{"compound": "ScGe on 4H-SiC(000-1)", "method": "r2SCAN meta-GGA", "areal energy density of the interface [J/m2]": 1.72}
{"compound": "YIn3 on BeTe(001)", "method": "r2SCAN meta-GGA", "areal energy density of the interface [J/m2]": -0.02}
{"compound": "interface between TaNi2Ga and CdZnTe2(001)", "method": "r2SCAN meta-GGA", "areal energy density of the interface [J/m2]": 0.95}
{"compound": "VAu2 on AlN(000-1)", "method": "r2SCAN meta-GGA", "areal energy density of the interface [J/m2]": 1.51}
{"compound": "interface between Ir2Si and Si(100), with interfacial Sb", "method": "r2SCAN meta-GGA", "areal energy density of the interface [J/m2]": 0.07}
{"compound": "Ga on ZnTe(110)", "method": "r2SCAN meta-GGA", "areal energy density of the interface [J/m2]": 0.66}
{"compound": "interface between Pt and diamond(110)", "method": "r2SCAN meta-GGA", "areal energy density of the interface [J/m2]": 3.79}
{"compound": "interface between HfRh and AlN(10-10)", "method": "r2SCAN meta-GGA", "areal energy density of the interface [J/m2]": 1.66}